underdense amorphous InGaZnO₄ of density 4.75 g/cm³, O atom (bonded to 1 In, 1 Ga and 1 Zn at 1.81 to 2.05 Å), quenched sample no. 8, free of defects / HSE06 on r2SCAN geometries (remark: such values missed their lab check; a learned potential made the glass) / oxygen-17 quadrupolar coupling C_Q 6.20 MHz
PhSH adsorbed on amorphous SiO2 with 4.1 OH per nm², coverage 0.69 × 10¹⁴ cm⁻², molecular state / rev-vdW-DF2//r2SCAN+rVV10 (remark: the same calculation in r2SCAN+rVV10 missed its lab check; one small patch, and a learned potential made the glass; the surface is metastable, as it has a lower form) / E_slab+ads − E_slab − E_ads,free -0.90 eV